First-principles data

Task: estimate the r2SCAN ΔSCF on r2SCAN+rVV10 geometries result for a surface N atom (bonded to 3 Al, and to Al of the adsorbate; level with the adsorbate-free surface's top heavy atom; one of 2 alike) beside reacted AlMe3 (split into C2H6Al (on Al and N) and CH3 (on Al)) on clean AlN(10-10) (coverage 1.08 per nm²) (remark: its lab check passed, but had no case like this; other products may be lower).
Answer: core-level N 1s binding energy (from the vacuum level of the adsorbate-free surface, calibrated to one measured line) 400.98 eV, core-level N 1s binding-energy shift (relative to the substrate's own line) -0.13 eV, initial-state part of the N 1s shift (relative to the substrate's own line) -0.29 eV and final-state (screening) part of the N 1s shift (relative to the substrate's own line) 0.16 eV

Task: estimate the r2SCAN ΔSCF on r2SCAN+rVV10 geometries result for an N atom (in C2H7GaN; bonded to 2 H and Ga; accepting 2 H bonds from N, donating an H bond to N) of the adsorbed product of the step N-GaEt2* + NH3 → N-GaEt(NH2)* + C2H6 (earlier: GaEt3 binds at N-H and loses Et as C2H6) on (0001)-oriented β-Si3N4 with surface concentrations of 6.0 × 10¹⁴ NH2/cm² and 6.0 × 10¹⁴ NH/cm² (coverage 0.67 per nm²) (remark: its lab check passed, but had no case like this; the product may have lower forms).
Answer: core-level N 1s binding energy (from the vacuum level of the adsorbate-free surface, calibrated to one measured line) 401.22 eV, core-level N 1s binding-energy shift (relative to the substrate's own line) 0.80 eV, initial-state part of the N 1s shift (relative to the substrate's own line) 0.22 eV and final-state (screening) part of the N 1s shift (relative to the substrate's own line) 0.58 eV

Task: estimate the HSE06 ΔSCF on r2SCAN+rVV10 geometries result for an N atom (in a molecule with no bond to the surface; bonded to 2 C and Zr; accepting an H bond from O; one of 4 alike) of intact adsorbed Zr(NEtMe)4 on amorphous SiO2 with 4.1 OH groups/nm² (coverage 0.69 per nm²) (remark: its lab check passed, but had no case like this; one small patch, and a learned potential made the glass; the surface is metastable, as it has a lower form; at best metastable, as a reacted form is lower).
Answer: core-level N 1s binding energy (from the vacuum level of the adsorbate-free surface, calibrated to one measured line) 403.44 eV

Task: estimate the PBEsol ΔSCF on r2SCAN+rVV10 geometries result for an N atom (bonded to 2 C and Zr; one of 2 alike) of intact adsorbed Zr(NMe2)4 on amorphous HfO2 with 6.7 OH per nm² (coverage 0.84 per nm²) (remark: its lab check passed, but had no case like this; one small patch, and a learned potential made the glass; at best metastable, as a reacted form is lower; a bond of the surface opens).
Answer: core-level N 1s binding energy (from the vacuum level of the adsorbate-free surface, calibrated to one measured line) 402.31 eV

Task: estimate the PBEsol ΔSCF on r2SCAN+rVV10 geometries result for an N atom (bonded to 2 C and In, and to In of the surface) of intact adsorbed In(NMe2)3 on bare a-InGaZnO4 surface (coverage 0.86 per nm²) (remark: its lab check passed, but had no case like this; one small patch, and a learned potential made the glass).
Answer: core-level N 1s binding energy (from the vacuum level of the adsorbate-free surface, calibrated to one measured line) 404.24 eV

Q: What does r2SCAN ΔSCF on r2SCAN+rVV10 geometries give for an N atom (bonded to N and O) of intact adsorbed N2O on (111) surface of iridium with 25% of its fcc hollows occupied by oxygen in a 2×2 superstructure (coverage 0.98 per nm²) (remark: at best metastable, as a reacted form is lower)?
A: The core-level N 1s binding energy (from the Fermi level, calibrated to one measured line) is 403.02 eV.

Q: What does PBEsol ΔSCF on r2SCAN+rVV10 geometries give for an N atom (in C6H18HfN3; bonded to 2 C and Hf; one of 2 alike) of the adsorbed product of the step Hf(NMe2)4 → Hf(NMe2)3* + NMe2* on bare Al(111) (coverage 0.91 per nm²) (remark: its lab check passed, but had no case like this; the product may have lower forms; the hole is probably overscreened in this small cell)?
A: The core-level N 1s binding energy (from the Fermi level, calibrated to one measured line) is 398.43 eV.

Q: What does r2SCAN ΔSCF on r2SCAN+rVV10 geometries give for a surface N atom (bonded to 2 H and Si, and to Si of the adsorbate; donating an H bond to N; 0.1 Å below the adsorbate-free surface's top heavy atom) beside intact adsorbed SiHCl3 on NH2/H-terminated Si(100)-(2×1) (one of each per dimer, all NH2 on the same side of the dimer row) (coverage 0.85 per nm²) (remark: its lab check passed, but had no case like this)?
A: The core-level N 1s binding energy (from the vacuum level of the adsorbate-free surface, calibrated to one measured line) is 403.31 eV.

Task: estimate the r2SCAN ΔSCF on r2SCAN+rVV10 geometries result for an N atom (in C4H12N2Si; bonded to 2 C and Si, and to Ru of the surface) of reacted SiH2(NMe2)2 (split into C4H12N2Si (on O and Ru) and 2 × H (on Ru)) on Ru(0001) slab with an ordered (2×2) overlayer of O adatoms in threefold hcp positions (¼ monolayer) (coverage 0.99 per nm²) (remark: its lab check passed, but had no case like this; other products may be lower).
Answer: core-level N 1s binding energy (from the Fermi level, calibrated to one measured line) 398.65 eV

Task: estimate the LAK ΔSCF on r2SCAN geometries result for an N atom (bonded to 6 Ti at 2.05 to 2.13 Å; 1.1 Å into the electrode from the electrode's outer plane) in a stack of TiN(111)/monoclinic HfO2(001)/TiN(111) capacitor (remark: atoms' shifts narrowly missed their lab check; one small model of the interface).
Answer: core-level N 1s binding energy (from the Fermi level, calibrated to one measured line) 397.48 eV and core-level N 1s binding-energy shift (relative to the mean line inside the electrode) 0.48 eV

Q: What does r2SCAN ΔSCF on r2SCAN+rVV10 geometries give for an N atom (bonded to 3 Si, and to W of the surface) of intact adsorbed trisilylamine on W(110) (clean surface) (coverage 0.88 per nm²) (remark: its lab check passed, but had no case like this; partly dissociated, with a bond stretched by over 18%; at best metastable, as a reacted form is lower)?
A: The core-level N 1s binding energy (from the Fermi level, calibrated to one measured line) is 397.40 eV.

Q: What does r2SCAN ΔSCF on HSE06 geometries give for an added N atom (bonded to 2 Ga at 1.86 to 1.88 Å, 1 Zn at 2.09 Å and 1 In at 2.16 Å; 6.2 Å into the amorphous InGa3Zn2O8 from the interface) at an O vacancy with added N (charge -1; 6.2 Å into the amorphous InGa3Zn2O8 from the interface) in a stack of amorphous HfO2 on amorphous InGa3Zn2O8 (remark: atoms' shifts narrowly missed their lab check; one small model of the interface; includes a wider rearrangement of the stack)?
A: The core-level N 1s binding energy (from the valence band maximum of amorphous InGa3Zn2O8, calibrated to one measured line) is 395.03 eV.

Q: What does r2SCAN ΔSCF on r2SCAN+rVV10 geometries give for an N atom (in C8H27MoN4; bonded to 2 C and Mo) of reacted Mo(NMe2)4 (turned into C8H27MoN4 (with H3 from the slab, on O)) on TiN(111), with a full layer of O in the places of the next N, and H on one O in three (coverage 1.08 per nm²) (remark: its lab check passed, but had no case like this; an idealized termination; other products may be lower; the hole is probably overscreened in this small cell; a charge-transfer final state, so the main line may lie higher)?
A: The core-level N 1s binding energy (from the Fermi level, calibrated to one measured line) is 398.72 eV, the core-level N 1s binding-energy shift (relative to the substrate's own line) is 1.50 eV and the final-state (screening) part of the N 1s shift (relative to the substrate's own line) is 0.80 eV.

Task: estimate the RPBE ΔSCF on r2SCAN+rVV10 geometries result for an N atom (in C4H12N2Sn; bonded to 2 C and Sn, and to Mo of the surface) of reacted Sn(NMe2)4 (split into C4H12N2Sn (on Mo) and 2 × C2H6N (on Mo)) on Mo(110) (clean surface) (coverage 0.89 per nm²) (remark: its lab check passed, but had no case like this; other products may be lower).
Answer: core-level N 1s binding energy (from the Fermi level, calibrated to one measured line) 398.45 eV

Q: What does HSE06 ΔSCF on r2SCAN+rVV10 geometries give for an N atom (bonded to 2 C and Hf) of intact adsorbed Hf(NEtMe)4 on bare α-Al2O3(0001) (coverage 0.73 per nm²) (remark: its lab check passed, but had no case like this)?
A: The core-level N 1s binding energy (from the vacuum level of the adsorbate-free surface, calibrated to one measured line) is 402.54 eV.